DFT results

With r2SCAN+rVV10, we obtain for NiOsSb6 in C2/m, No. 12 (face: (1 0 -1)) a surface energy of the lowest termination of (10−1) of 0.64 J/m² and a work function of the lowest termination of (10−1) of 4.54 eV.